Relaxed structures from a DFT study of interstitial W in Mg3CdTe4 (P-43m)

They can include metastable forms and reference structures, such as a clean host or a free molecule. Learned potentials proposed many of the starting structures, and made any amorphous part.

A periodic cell (Cd12Mg36Te48W, charge -2, net moment 2 μB), relaxed in r2SCAN+rVV10:
97
Lattice="6.4584 12.9167 6.4584 6.4584 6.4584 -12.9167 -6.4584 12.9167 -6.4584" pbc="T T T"
Te 1.697 20.812 -17.666
Mg 3.231 25.835 -16.121
Mg 3.227 19.378 -15.912
Te 1.564 17.677 -14.494
Mg 3.275 9.702 -12.956
Cd -0.05 19.393 -12.955
Mg 3.217 16.117 -12.922
Mg 3.235 22.631 -12.917
Te 4.873 11.303 -11.342
Te 1.589 14.536 -11.311
Te 4.844 17.715 -11.313
Te -1.686 17.756 -11.318
Te 1.626 21.001 -11.316
Te 4.844 24.232 -11.307
Mg 6.496 9.613 -9.81
Mg 3.228 12.915 -9.752
Mg 6.399 29.173 -9.845
Mg -0.082 16.133 -9.713
Mg 6.458 16.107 -9.706
Mg 3.219 19.341 -9.735
Mg 6.47 22.601 -9.746
Mg 3.218 25.848 -9.723
Mg -3.24 12.89 -9.612
Te 1.698 11.13 -8.294
Te 4.808 8.1 -8.164
Te 4.831 20.985 -8.175
Te 1.621 24.177 -8.165
Te 4.83 27.511 -8.189
Te 8.063 11.237 -8.139
Te 4.789 14.551 -8.116
Te 1.642 17.714 -8.142
Te 8.135 17.676 -8.147
Te 8.102 24.182 -8.123
Cd -0.983 11.752 -7.89
Cd -5.447 14.121 -7.87
Te -1.232 14.813 -7.627
W -3.207 12.943 -6.935
Cd 6.445 19.291 -6.569
Cd 6.436 25.856 -6.558
Mg 3.232 9.672 -6.5
Cd 6.442 12.894 -6.515
Cd -0.029 19.282 -6.477
Mg 3.217 22.567 -6.544
Mg -3.16 9.776 -6.412
Mg 3.109 16.044 -6.406
Mg -3.296 16.072 -6.404
Mg 9.793 16.224 -6.377
Te 11.399 17.921 -4.98
Te 8.154 20.896 -4.988
Te 4.802 24.2 -4.952
Te 1.61 8.115 -4.863
Te 4.8 11.285 -4.855
Te 1.533 14.375 -4.942
Te 8.086 14.546 -4.886
Te 4.795 17.72 -4.89
Te 1.64 20.974 -4.893
Te -1.706 11.491 -4.756
Te -1.677 17.747 -4.791
Mg 6.507 22.481 -3.493
Mg 0.063 16.055 -3.367
Mg 6.427 9.672 -3.286
Mg -0.032 9.795 -3.346
Mg 3.18 12.992 -3.298
Mg 6.448 16.138 -3.297
Mg 9.751 19.279 -3.321
Mg 3.221 19.357 -3.257
Mg 3.196 6.47 -3.248
Mg 0.08 22.591 -3.246
Te 1.617 4.803 -1.679
Te -1.624 8.146 -1.704
Te 4.826 8.069 -1.661
Te 1.657 11.267 -1.67
Te 4.825 14.558 -1.673
Te 1.595 17.735 -1.692
Te 8.073 17.753 -1.702
Te -1.649 21.041 -1.656
Te 4.816 21.078 -1.741
Te -1.565 14.615 -1.571
Te 1.276 23.976 -1.221
Cd 0.012 6.497 -0.102
Cd 6.466 12.917 -0.062
Mg 3.206 16.161 -0.07
Mg 9.689 16.159 -0.091
Cd 6.465 19.465 -0.142
Mg 3.232 9.669 -0.029
Cd 0.04 12.903 -0.021
Cd 0.031 19.443 -0.036
Te 8.122 14.548 1.539
Te 4.779 17.865 1.481
Te 1.639 8.071 1.605
Te 4.874 11.249 1.587
Te 1.676 14.539 1.612
Te 1.659 21.016 1.642
Mg 6.43 16.287 2.99
Mg 3.274 12.866 3.182
Mg 3.216 19.392 3.217
Te 4.782 14.695 4.615

A periodic cell (Cd12Mg36Te48W, charge -1, net moment 1 μB), relaxed in r2SCAN+rVV10:
97
Lattice="6.4584 12.9167 6.4584 6.4584 6.4584 -12.9167 -6.4584 12.9167 -6.4584" pbc="T T T"
Mg 3.228 19.383 -15.848
Te 1.551 17.682 -14.479
Mg 3.271 9.713 -12.953
Mg 3.22 16.128 -12.913
Cd -0.048 19.411 -12.937
Mg 3.234 22.636 -12.91
Te 4.872 11.308 -11.338
Te 1.598 14.536 -11.304
Te 4.834 17.728 -11.3
Te -1.694 17.768 -11.312
Te 1.625 21.012 -11.305
Te 4.836 24.23 -11.294
Te 8.077 27.446 -11.258
Mg 6.508 9.63 -9.813
Mg 6.386 29.181 -9.831
Mg 3.231 12.921 -9.738
Mg 9.697 12.947 -9.667
Mg 6.459 16.114 -9.71
Mg -0.04 16.175 -9.745
Mg 3.212 19.352 -9.719
Mg 6.465 22.599 -9.737
Mg 9.672 25.844 -9.694
Mg 3.221 25.862 -9.718
Mg -3.225 12.911 -9.61
Te 1.694 11.133 -8.286
Te 4.828 8.095 -8.184
Te 8.083 11.244 -8.153
Te 8.138 17.679 -8.153
Te 4.825 20.996 -8.154
Te 4.824 27.522 -8.173
Te 4.797 14.558 -8.117
Te 1.635 17.713 -8.121
Te 1.633 24.193 -8.15
Te 8.092 24.189 -8.114
Cd -0.99 11.685 -7.849
Te -1.355 14.793 -7.727
W -3.213 12.934 -6.919
Cd 6.441 19.282 -6.576
Cd 6.436 25.869 -6.553
Mg 3.257 9.669 -6.507
Cd 6.452 12.899 -6.522
Cd -0.015 19.331 -6.485
Mg 3.231 22.597 -6.524
Mg -3.183 9.649 -6.404
Mg 3.118 16.035 -6.397
Mg -3.275 16.204 -6.407
Mg 9.792 16.238 -6.377
Te 1.489 14.363 -4.985
Te 11.441 17.929 -5.014
Te 8.177 20.873 -5
Te 1.616 8.13 -4.866
Te 4.808 11.297 -4.861
Te 8.1 14.552 -4.892
Te 4.799 17.716 -4.887
Te 1.659 20.993 -4.884
Te 4.818 24.224 -4.905
Te -1.792 11.477 -4.773
Te -4.666 14.38 -4.772
Te -1.638 17.783 -4.781
Mg 6.555 22.472 -3.517
Mg 0.076 16.049 -3.365
Mg 6.435 9.696 -3.279
Mg -0.03 9.797 -3.347
Mg 3.164 13.007 -3.33
Mg 6.457 16.135 -3.299
Mg 9.78 19.259 -3.337
Mg 3.232 19.356 -3.261
Mg 0.051 22.581 -3.279
Mg 3.198 6.486 -3.239
Te 4.85 21.083 -1.754
Te 1.582 4.819 -1.693
Te 4.827 8.092 -1.661
Te -1.635 8.161 -1.713
Te 1.643 11.29 -1.684
Te 4.82 14.558 -1.687
Te 1.604 17.735 -1.701
Te 8.093 17.745 -1.705
Te -1.549 14.625 -1.559
Te -1.63 21.058 -1.646
Cd 1.012 1.252 -1.378
Te 1.373 23.994 -1.275
Cd -0.007 6.521 -0.09
Cd 6.462 12.925 -0.07
Mg 3.207 16.154 -0.075
Mg 9.681 16.153 -0.066
Cd 6.5 19.466 -0.145
Mg 3.221 9.691 -0.042
Cd 0.044 12.905 0.003
Cd 0.014 19.404 -0.045
Te 4.772 17.887 1.456
Te 1.642 8.085 1.596
Te 4.868 11.262 1.581
Te 1.681 14.549 1.625
Te 8.11 14.54 1.577
Mg 6.396 16.305 2.97
Mg 3.275 12.873 3.189
Te 4.792 14.706 4.623

A periodic cell (Cd12Mg36Te48W, charge +1, net moment 1 μB), relaxed in r2SCAN+rVV10:
97
Lattice="6.4584 12.9167 6.4584 6.4584 6.4584 -12.9167 -6.4584 12.9167 -6.4584" pbc="T T T"
Mg 3.141 19.271 -16.018
Te 4.767 14.616 -14.568
Te 1.529 17.718 -14.465
Mg 3.219 22.62 -12.976
Cd 6.376 13.013 -12.896
Mg 3.186 16.154 -12.869
Cd -0.065 19.409 -12.85
Cd 6.433 25.898 -12.875
Te 4.852 11.255 -11.286
Te 4.838 17.773 -11.315
Te 1.642 21.047 -11.302
Te 8.062 21.02 -11.306
Te 4.814 24.184 -11.313
Te 8.096 27.511 -11.26
Te 1.592 14.541 -11.248
Te -1.676 17.73 -11.243
Mg 6.543 9.673 -9.711
Mg 3.264 12.928 -9.716
Mg 6.473 16.163 -9.704
Mg 3.252 19.416 -9.714
Mg 9.671 19.396 -9.691
Mg 6.444 22.612 -9.687
Mg 3.216 25.812 -9.704
Mg 9.669 25.838 -9.685
Mg 6.415 29.067 -9.686
Mg -3.237 12.942 -9.639
Mg -0.031 16.145 -9.634
Te 4.849 8.108 -8.135
Te 1.658 11.268 -8.142
Te 8.072 11.311 -8.093
Te 4.811 14.582 -8.106
Te 1.651 17.758 -8.145
Te 8.089 17.756 -8.096
Te 4.811 21.035 -8.078
Te 11.291 21.015 -8.08
Te 1.617 24.205 -8.093
Te 8.079 24.208 -8.091
Te 4.791 27.463 -8.106
Te -1.705 14.617 -7.93
Mg -3.403 16.33 -6.635
Mg 3.264 9.694 -6.476
Cd 0.098 12.828 -6.519
Cd -6.386 12.935 -6.478
Mg 3.204 16.179 -6.485
Mg 9.704 16.164 -6.482
Cd -0.015 19.305 -6.485
Cd 6.441 19.377 -6.46
Mg 9.676 22.608 -6.464
Cd 6.431 25.842 -6.465
Cd 6.449 12.973 -6.448
Mg 3.191 22.609 -6.441
Te 1.599 8.163 -4.858
W -1.593 14.51 -4.894
Te -4.592 14.556 -4.861
Te -1.633 17.516 -4.866
Te 11.311 17.782 -4.854
Te 4.809 11.317 -4.832
Te -1.729 11.392 -4.802
Te 1.545 14.637 -4.802
Te 8.115 14.577 -4.828
Te 4.803 17.74 -4.828
Te 1.586 20.971 -4.841
Te 8.08 21.017 -4.828
Te 4.789 24.228 -4.81
Mg 3.2 6.527 -3.273
Mg -3.209 19.297 -3.258
Mg -0.042 22.597 -3.274
Mg 6.423 22.603 -3.262
Mg -0.04 9.745 -3.245
Mg 6.445 9.704 -3.232
Mg 3.192 12.942 -3.245
Mg 6.457 16.157 -3.24
Mg 3.238 19.405 -3.237
Mg 9.686 19.381 -3.248
Mg 0.108 16.227 -3.114
Te -1.646 14.564 -1.802
Te 1.487 4.971 -1.731
Te 1.635 11.282 -1.662
Te 4.807 14.563 -1.659
Te -1.656 20.99 -1.675
Te 1.612 24.18 -1.679
Te 4.821 8.08 -1.633
Te 1.669 17.831 -1.564
Te 8.088 17.759 -1.645
Te 4.811 21.045 -1.627
Cd 0.003 12.93 -0.066
Mg 3.227 9.691 -0.009
Cd 6.454 12.94 -0.011
Mg 3.235 16.147 0.005
Mg 9.67 16.153 -0.01
Cd 6.451 19.391 -0.014
Mg 3.191 22.635 -0.019
Te 1.663 8.077 1.643
Te 4.8 11.311 1.616
Te 8.097 14.559 1.646
Te 4.806 17.767 1.619
Mg 6.415 16.143 3.19

A periodic cell (Cd12Mg36Te48W, charge +3, net moment 3 μB), relaxed in r2SCAN+rVV10:
97
Lattice="6.4584 12.9167 6.4584 6.4584 6.4584 -12.9167 -6.4584 12.9167 -6.4584" pbc="T T T"
Mg 2.996 19.187 -15.925
Te 4.781 14.623 -14.588
Te 1.489 17.607 -14.395
Mg 3.217 22.621 -12.964
Cd 6.402 13.011 -12.926
Mg 3.215 16.087 -12.823
Cd -0.063 19.381 -12.815
Cd 6.437 25.923 -12.845
Te 4.886 11.233 -11.333
Te 4.829 17.755 -11.304
Te 1.663 21.02 -11.311
Te 8.063 21.01 -11.304
Te 4.837 24.162 -11.33
Te 1.584 14.498 -11.22
Te -1.685 17.7 -11.228
Mg 3.329 12.916 -9.755
Mg 6.514 9.693 -9.694
Mg 6.473 16.14 -9.693
Mg 0.003 16.158 -9.656
Mg 3.255 19.401 -9.695
Mg 9.667 19.363 -9.692
Mg 6.441 22.59 -9.675
Mg 3.216 25.786 -9.72
Mg 9.678 25.822 -9.683
Mg 6.384 29.01 -9.689
Te 1.784 11.128 -8.254
Te 4.894 8.048 -8.152
Te 8.094 11.286 -8.108
Te 4.807 14.557 -8.084
Te 1.651 17.733 -8.122
Te 8.089 17.724 -8.103
Te 4.806 21.016 -8.068
Te 1.626 24.184 -8.103
Te 8.088 24.188 -8.102
Te 4.779 27.421 -8.102
Te -1.647 14.554 -7.839
Cd 0.227 12.676 -6.704
Mg -3.435 16.377 -6.651
Mg 3.333 9.625 -6.468
Cd 6.481 12.947 -6.457
Mg 9.703 16.142 -6.491
Mg 3.205 16.16 -6.481
Cd 6.427 19.33 -6.482
Cd 0.057 19.389 -6.528
Mg 9.667 22.584 -6.474
Cd 6.44 25.813 -6.483
Mg 3.203 22.608 -6.448
Te 1.595 8.171 -4.87
Te -4.571 14.524 -4.861
W -1.612 14.53 -4.86
Te -1.594 17.497 -4.858
Te 8.088 20.959 -4.864
Te 4.816 11.309 -4.847
Te -1.656 11.556 -4.829
Te 1.373 14.553 -4.835
Te 8.128 14.556 -4.839
Te 4.783 17.705 -4.82
Te 11.312 17.753 -4.843
Te 1.61 20.976 -4.814
Te 4.803 24.22 -4.803
Mg 3.213 6.542 -3.294
Mg 6.469 16.13 -3.253
Mg 9.678 19.353 -3.25
Mg 6.427 22.537 -3.326
Mg -0.033 22.604 -3.271
Mg -0.006 9.739 -3.23
Mg 6.463 9.698 -3.243
Mg 3.211 12.903 -3.235
Mg -3.231 19.334 -3.236
Mg 3.294 19.432 -3.233
Mg 3.203 25.824 -3.216
Mg 0.204 16.358 -3.017
Te -1.618 14.529 -1.894
Te 1.495 4.961 -1.778
Te 1.649 11.271 -1.659
Te 4.805 14.542 -1.678
Te 8.092 17.73 -1.651
Te -1.632 20.979 -1.681
Te 1.629 24.183 -1.668
Te 4.821 8.079 -1.639
Te 4.843 21.073 -1.596
Te 1.766 17.881 -1.491
Cd -0.007 25.789 -0.066
Mg 3.246 9.69 0.002
Cd 0.046 12.872 -0.01
Cd 6.459 12.91 -0.027
Mg 3.286 16.106 0.04
Mg 9.672 16.128 -0.019
Cd 6.469 19.362 -0.022
Mg 3.198 22.645 -0.02
Te 1.664 8.068 1.625
Te 4.813 11.306 1.617
Te 8.104 14.537 1.641
Te 4.826 17.763 1.628
Te 1.674 21.073 1.666
Mg 6.412 16.108 3.167
Te 4.832 14.547 4.824

A periodic cell (Cd12Mg36Te48W, charge +2, net moment 2 μB), relaxed in r2SCAN+rVV10:
97
Lattice="6.4584 12.9167 6.4584 6.4584 6.4584 -12.9167 -6.4584 12.9167 -6.4584" pbc="T T T"
Te 1.594 21.022 -17.602
Mg -0.014 16.207 -16.166
Mg 3.212 25.786 -16.158
W 1.615 20.991 -14.565
Te 4.773 27.44 -14.558
Te 1.608 17.972 -14.548
Te 4.625 21.025 -14.533
Mg 3.216 16.207 -12.932
Cd 6.439 19.361 -12.905
Mg 3.427 22.781 -12.751
Cd -0.213 19.155 -12.7
Te 1.625 21.02 -11.537
Te 4.72 11.401 -11.381
Te 8.089 14.545 -11.264
Te 1.606 14.614 -11.315
Te 4.803 17.75 -11.29
Te 4.94 24.328 -11.166
Te 8.109 27.527 -11.249
Te -1.781 17.612 -11.132
Mg 6.329 9.848 -9.885
Mg 3.281 6.476 -9.696
Mg 3.18 12.984 -9.693
Mg 6.448 16.166 -9.694
Mg 3.21 19.397 -9.741
Mg 0.007 16.092 -9.596
Mg 6.492 22.579 -9.64
Mg 3.218 25.896 -9.633
Te 5.071 8.097 -8.089
Te 8.082 11.057 -8.073
Te 1.678 11.25 -8.121
Te 4.836 14.542 -8.101
Te 1.634 17.774 -8.111
Te 8.071 17.769 -8.109
Te 4.786 21.007 -8.113
Te 11.274 21.011 -8.094
Te 1.633 24.174 -8.131
Te 8.092 24.224 -8.087
Te 4.854 27.532 -8.076
Te -1.674 14.514 -8.044
Mg 3.289 9.694 -6.468
Cd 0.07 12.913 -6.489
Cd 6.442 12.899 -6.455
Mg 3.236 16.162 -6.462
Mg 9.649 16.153 -6.493
Cd 0.01 19.41 -6.457
Cd 6.44 19.383 -6.455
Cd 12.868 19.354 -6.465
Mg 3.213 22.602 -6.454
Mg 9.646 22.587 -6.486
Cd 6.44 25.833 -6.45
Mg -3.231 16.162 -6.43
Te 1.677 8.082 -4.873
Te -1.563 11.227 -4.899
Te 8.097 14.531 -4.854
Te 4.808 11.298 -4.823
Te 1.617 14.576 -4.813
Te 4.82 17.744 -4.824
Te 11.252 17.734 -4.841
Te -1.64 17.757 -4.844
Te 1.626 21.02 -4.799
Te 8.108 21.002 -4.808
Te 4.816 24.196 -4.824
Mg -3.127 12.847 -3.391
Mg 0.052 9.67 -3.253
Mg 6.459 9.699 -3.294
Mg 6.48 16.163 -3.251
Mg 3.162 6.487 -3.151
Mg 3.231 12.95 -3.222
Mg -0.051 16.16 -3.248
Mg 3.202 19.348 -3.232
Mg -0.035 22.599 -3.222
Mg 6.449 22.594 -3.239
Mg 3.21 25.816 -3.235
Te 4.843 8.115 -1.667
Te -1.67 8.16 -1.671
Te 4.848 14.571 -1.652
Te 8.127 17.776 -1.652
Te 4.81 20.992 -1.66
Te 1.589 4.802 -1.598
Te 1.619 11.308 -1.644
Te 1.587 17.716 -1.629
Te 1.608 24.207 -1.619
Cd -0.011 6.549 -0.048
Mg 3.223 9.691 -0.007
Cd 6.433 12.883 -0.029
Mg 3.236 16.146 -0.019
Mg 9.605 16.097 -0.016
Cd 6.445 19.374 -0.02
Cd 0.049 19.456 -0.017
Mg 3.224 22.585 -0.044
Te 4.807 11.273 1.627
Te 8.053 14.512 1.634
Te 1.613 14.562 1.601
Te 4.817 17.747 1.622
Mg 3.217 12.917 3.205
Mg 6.437 16.14 3.21
Mg 3.229 19.376 3.218

A periodic cell (Cd12Mg36Te48W, net moment 4 μB), relaxed in r2SCAN+rVV10:
97
Lattice="6.4584 12.9167 6.4584 6.4584 6.4584 -12.9167 -6.4584 12.9167 -6.4584" pbc="T T T"
Mg 3.206 12.895 -16.092
Te 1.637 17.736 -14.556
Te 4.817 21.01 -14.555
Te 4.804 14.558 -14.534
Cd 0.026 12.963 -12.968
Mg 3.236 9.675 -12.885
Mg 3.226 16.154 -12.905
Cd 0 19.374 -12.934
Cd 6.46 19.399 -12.909
Mg 3.233 22.603 -12.914
Mg -3.177 16.088 -12.808
Te 4.823 11.274 -11.271
Te 1.646 14.551 -11.278
Te 4.829 17.748 -11.286
Te -1.614 17.759 -11.253
Te 1.624 21.013 -11.291
Te 4.825 24.208 -11.292
Te 8.088 27.439 -11.262
Mg 3.336 6.443 -9.766
Mg -0.017 9.791 -9.761
Mg 6.465 9.659 -9.702
Mg 3.229 12.915 -9.678
Mg 0.015 16.138 -9.68
Mg 6.456 16.133 -9.707
Mg 3.207 19.361 -9.711
Mg 6.458 22.607 -9.712
Mg 3.224 25.855 -9.703
Mg 6.455 29.078 -9.705
Te 4.815 8.091 -8.099
Te 8.11 11.247 -8.13
Te 1.629 11.276 -8.096
Te -1.633 14.541 -8.103
Te 4.818 14.559 -8.095
Te 1.643 17.731 -8.085
Te 8.105 17.721 -8.123
Te 4.788 21.027 -8.14
Te 11.255 20.983 -8.062
Te 1.624 24.212 -8.127
Te 8.084 24.154 -8.063
Te 4.826 27.487 -8.111
Cd 6.446 19.38 -6.574
Cd 0.004 12.92 -6.463
Cd 6.442 12.851 -6.515
Mg -3.221 16.129 -6.457
Mg 9.689 16.132 -6.463
Cd -0.051 19.366 -6.511
Mg 3.209 22.618 -6.483
Mg 3.164 9.623 -6.45
Mg -3.235 9.686 -6.382
Mg 3.222 16.131 -6.45
Te 4.788 11.258 -4.866
Te 8.075 14.488 -4.906
Te 11.355 17.733 -4.92
Te 1.571 21.015 -4.912
Te 4.818 24.259 -4.918
Te -1.61 11.282 -4.806
Te -4.809 14.531 -4.834
Te 1.637 14.549 -4.812
Te -1.63 17.73 -4.832
Te 4.86 17.794 -4.814
Te 8.028 20.949 -4.794
Te 1.61 8.088 -4.749
Mg 6.439 9.7 -3.255
Mg 6.46 16.072 -3.288
Mg 3.12 19.38 -3.307
Mg -0.023 3.203 -3.18
Mg 3.21 6.457 -3.21
Mg 0.008 9.691 -3.183
Mg -3.224 12.906 -3.229
Mg 3.24 12.899 -3.234
Mg -0.005 16.142 -3.224
Mg -3.224 19.368 -3.245
Mg 0.006 22.601 -3.248
Mg 3.247 25.809 -3.241
W 6.5 19.307 -2.612
Te 8.412 17.44 -1.922
Te 4.602 21.225 -1.908
Te 4.804 8.114 -1.655
Te -1.634 21.012 -1.663
Te 1.68 24.155 -1.656
Te 1.637 4.8 -1.619
Te 1.637 11.304 -1.612
Te 4.816 14.559 -1.642
Te 1.634 17.737 -1.639
Cd 0.069 25.822 -0.067
Cd -0.009 6.447 -0.015
Mg 3.226 9.692 0.007
Cd 6.456 12.918 -0.02
Mg 3.268 16.187 0.008
Cd -0.004 19.383 -0.02
Cd 6.448 19.301 0.072
Te 1.633 8.08 1.623
Te 4.827 11.29 1.63
Te 1.648 14.571 1.619
Te 8.067 14.529 1.665
Te 4.791 17.711 1.745
Mg 3.224 12.923 3.208

A periodic cell (Cd6Mg18Te24W, net moment 4 μB), relaxed in r2SCAN+rVV10 with forces of up to 0.10 eV/Å left:
49
Lattice="6.4584 -6.4584 6.4584 6.4584 -6.4584 -6.4584 6.4584 12.9167 0" pbc="T T T"
Te 8.115 -4.83 -4.858
Te 11.311 4.767 -4.908
Mg 9.584 -0.048 -3.495
Mg 13.009 3.175 -3.373
Mg 9.638 -6.556 -3.302
Mg 6.559 3.153 -3.269
Mg 6.528 -3.247 -3.237
Mg 9.841 6.356 -3.179
Mg 12.873 -3.12 -3.14
Te 10.99 1.816 -2.036
Te 11.205 -4.885 -1.75
Te 4.852 1.605 -1.69
Te 14.549 4.725 -1.656
Te 8.066 4.839 -1.673
Te 4.947 -4.875 -1.618
Te 1.654 -1.627 -1.584
Te 8.128 -1.565 -1.582
Te 14.373 -1.474 -1.504
W 10.704 -0.47 -0.525
Mg 16.088 -3.168 -0.152
Mg 9.822 -9.671 -0.054
Cd 12.855 -6.474 -0.126
Mg 3.213 3.192 -0.1
Cd 6.393 6.465 -0.079
Mg 9.707 9.598 -0.059
Cd 12.904 -12.894 -0.009
Mg 9.572 -3.461 -0.043
Mg 9.6 3.158 -0.039
Cd 12.879 6.286 0.018
Cd 6.383 0.033 0.059
Cd 12.947 0.551 0.512
Te 14.494 -4.828 1.429
Te 4.809 4.768 1.532
Te 11.369 -8.09 1.63
Te 8.021 -4.998 1.638
Te 4.808 -1.718 1.598
Te 11.229 4.687 1.627
Te 8.133 7.979 1.555
Te 8.01 1.666 1.681
Te 11.028 -1.981 1.768
Te 14.907 1.842 1.888
Mg 9.713 -6.526 3.222
Mg 6.446 -3.311 3.182
Mg 9.624 -0.039 3.167
Mg 9.615 6.316 3.245
Mg 12.952 3.249 3.271
Te 11.238 1.618 4.734
Te 8.036 -1.682 4.769
Te 11.261 8.015 4.754

A periodic cell (Cd6Mg18Te24W, charge -1, net moment 1 μB), relaxed in r2SCAN+rVV10 with forces of up to 0.17 eV/Å left:
49
Lattice="6.4584 -6.4584 6.4584 6.4584 -6.4584 -6.4584 6.4584 12.9167 0" pbc="T T T"
Cd 12.791 6.36 -6.372
Te 11.237 -1.568 -4.895
Te 8.005 -4.877 -4.811
Te 11.152 4.735 -4.743
Mg 9.581 6.532 -3.254
Mg 9.591 -6.525 -3.153
Mg 6.389 -3.31 -3.158
Mg 9.644 -0.016 -3.219
Mg 12.842 3.196 -3.169
Te 11.182 -4.653 -1.819
Te 8.116 -1.726 -1.643
Te 14.513 -1.672 -1.633
Te 11.247 1.556 -1.593
Te 4.801 1.662 -1.638
Te 8.076 4.824 -1.623
Te 14.468 4.761 -1.585
Te 17.583 1.493 -1.5
Te 11.227 8.036 -1.525
Te 8.047 11.263 -1.515
Mg 10.781 -8.623 -0.973
Cd 6.508 0.006 -0.14
Mg 16.052 -3.299 0.013
Mg 9.698 3.231 -0.009
Cd 6.453 6.506 -0.044
Mg 9.646 -3.305 0.078
Cd 13.049 0.077 0.078
Mg 3.203 3.147 0.077
Cd 12.892 6.398 0.056
Mg 9.648 9.66 0.087
Cd 12.698 -6.684 0.245
Te 11.348 -1.658 1.543
Te 14.674 1.751 1.536
Te 14.447 -4.91 1.647
Te 4.881 -1.55 1.583
Te 8.067 1.627 1.616
Te 8.008 -4.845 1.713
Te 11.274 4.758 1.689
Te 8.053 8.069 1.701
Te 11.023 -8.289 1.887
Mg 9.87 0.082 3.091
Mg 6.442 3.33 3.131
Mg 12.907 -3.215 3.227
Mg 13.042 3.176 3.191
Mg 9.667 6.391 3.247
Mg 9.596 -6.463 3.331
Mg 6.289 -3.373 3.405
W 6.03 -0.609 3.987
Te 8.399 -1.664 4.639
Te 11.306 1.708 4.809

A periodic cell (Cd6Mg18Te24W, charge +4, net moment 2 μB), relaxed in HSE06:
49
Lattice="6.4584 -6.4584 6.4584 6.4584 -6.4584 -6.4584 6.4584 12.9167 0" pbc="T T T"
Te 8.15 -4.734 -4.753
Te 11.199 -1.7 -4.754
Te 11.265 4.831 -4.745
Mg 9.657 -6.687 -3.197
Mg 6.154 -3.257 -3.223
W 9.668 -3.209 -3.22
Mg 9.693 0.269 -3.222
Mg 12.904 3.236 -3.205
Mg 9.641 6.464 -3.217
Te 11.21 -4.728 -1.709
Te 8.11 -1.677 -1.739
Te 4.842 1.598 -1.701
Te 11.259 -11.221 -1.615
Te 1.664 -1.665 -1.625
Te 14.598 -1.562 -1.576
Te 11.31 1.666 -1.583
Te 8.097 4.774 -1.627
Te 14.495 4.809 -1.584
Te 11.216 8.049 -1.573
Cd 6.809 6.811 -0.323
Mg 3.224 3.233 -0.242
Mg 16.163 -3.17 0.035
Cd 12.944 0.043 0.02
Mg 16.049 3.176 0.012
Mg 9.755 3.298 0.016
Cd 12.868 6.435 0.02
Mg 9.653 9.663 0.036
Mg 9.65 -3.19 0.216
Cd 13.199 -6.772 0.323
Cd 6.169 0.324 0.342
Te 11.165 -8.074 1.606
Te 8.047 -4.844 1.63
Te 14.501 -4.74 1.618
Te 4.839 -1.687 1.641
Te 11.297 -1.581 1.632
Te 8.183 1.651 1.632
Te 14.524 1.629 1.684
Te 11.288 4.845 1.681
Te 8.098 8.113 1.713
Mg 9.605 -6.447 3.232
Mg 6.464 -3.278 3.239
Mg 12.877 -3.162 3.231
Mg 9.758 0.026 3.246
Mg 12.906 3.238 3.221
Mg 9.72 6.475 3.237
Mg 6.719 3.279 3.26
Te 8.07 -1.591 4.75
Te 11.245 1.689 4.852
Cd 12.565 6.117 6.133

A periodic cell (Cd6Mg18Te24W, charge +3, net moment 3 μB), relaxed in HSE06:
49
Lattice="6.4584 -6.4584 6.4584 6.4584 -6.4584 -6.4584 6.4584 12.9167 0" pbc="T T T"
Te 8.344 -4.852 -4.884
Te 11.364 4.881 -4.801
Mg 6.439 -3.287 -3.306
Mg 9.71 -0.042 -3.332
Mg 12.848 3.148 -3.226
Mg 6.449 3.234 -3.202
Mg 9.729 6.49 -3.226
Mg 9.424 -6.656 -3.026
Mg 13.124 -3.023 -3.025
Te 11.276 -4.844 -1.93
Te 8.21 -1.793 -1.799
Te 8.114 4.81 -1.697
Te 4.862 -4.798 -1.603
Te 11.208 1.541 -1.633
Te 14.677 -1.51 -1.478
Te 14.403 4.666 -1.485
Te 4.802 1.632 -1.397
Cd 6.639 -0.249 -0.244
Mg 3.026 3.445 -0.202
Mg 9.62 3.212 -0.059
Cd 6.545 6.45 -0.093
Cd 12.897 -6.44 -0.034
Mg 9.701 -3.301 -0.028
Mg 9.625 9.693 -0.044
Mg 16.21 -3.218 0.092
Cd 12.887 0.032 0.075
Mg 16.154 3.18 0.076
Cd 12.812 6.402 0.083
Te 11.297 -8.044 1.631
Te 8.086 -4.841 1.611
Te 14.508 -4.842 1.624
Te 11.238 -1.693 1.624
Te 4.749 -1.373 1.601
W 4.83 1.602 1.579
Te 7.797 1.634 1.596
Te 4.882 4.553 1.574
Te 8.082 8.075 1.63
Te 14.535 1.625 1.69
Te 11.175 4.742 1.66
Mg 6.413 -3.212 3.129
Mg 9.673 0.031 3.154
Mg 12.847 3.176 3.238
Mg 9.732 6.507 3.239
Mg 9.65 -6.468 3.256
Te 7.959 -1.515 4.652
Te 4.876 -4.759 4.829
Te 14.534 4.786 4.765
Te 11.219 1.577 4.858
Cd 12.938 6.408 6.356
